* Ni2ZnAl2 (P4/mbm): r²SCAN heat of formation -0.4 eV atom⁻¹
* Pd-In compound PdIn (P2$_{1}$3, cubic), (001)-oriented surface, 5.2 Å film: LDA (remark: doubtful: it includes the strain energy of another functional's geometry) specific surface energy 1.3 J/m2
* Mo-Ru compound Mo$_{2}$Ru$_{5}$ (R$\bar{3}$m, rhombohedral), (0001)-oriented surface, 15.5 Å film: EV93 N(E) within ~0.2 eV of E$_{F}$ 1.149 states/eV per atom
* strontium lanthanum palladium arsenide SrLa$_{3}$Pd$_{4}$As$_{4}$ (C2/m, monoclinic): r²SCAN volume 23 Å3/atom
* YZr2Ga9 (P4/mmm): r2SCAN+D3(BJ) (remark: doubtful) N(E) within ~0.4 eV of E$_{F}$ 0.353 states/eV per atom
* Pd-Au compound Pd$_{7}$Au$_{2}$ (P$\bar{3}$1m, trigonal): r2SCAN+SOC N(E) within ~0.4 eV of E$_{F}$ 1.346 states/eV per atom
* hafnium titanium vanadium nitride HfTiV$_{2}$N$_{4}$ (R3m, rhombohedral), (11$\bar{2}$0)-oriented surface, 4.5 Å film: GGA-PBEsol WF 3.6 eV
* ScCrO4 (I41/amd): LDA N(E) within ~0.4 eV of E$_{F}$ 0.401 states/eV per atom, spin polarisation near the Fermi level 88.25 %, highest spin magnetic moment among all atomic sites 0.932 Bohr magnetons